Calculated properties

| Crystal | System | Functional | Remark | Si-29 contact hyperfine constant [MHz] | b(²⁹Si) (A∥ = a + 2b) [MHz] |
|---|---|---|---|---|---|
| silicon | Al_Si-Al_Si pair, charge -1, spin 1/2, about D3d symmetry, nucleus: Si with 3 Si at 2.34 to 2.35 Å and 1 Al at 2.40 Å, 2.4 Å from the atom with the most spin, mean of 6 alike | PBEsol on HSE06 geometries | the isotropic part lacks core polarization | -6.21 | -2.87 |